Simulation summary

1. HfNi<sub>2</sub>Ge<sub>2</sub> (I4/mmm): DFT (PBEsol) density of states within about 0.4 eV of the Fermi level 0.607 states/eV per atom
2. TiMo5PtAl (Pmm2), neutral Al-on-Ti antisite, 32-atom cell: DFT (PBEsol) density of states within about 0.4 eV of the Fermi level 0.870 states/eV per atom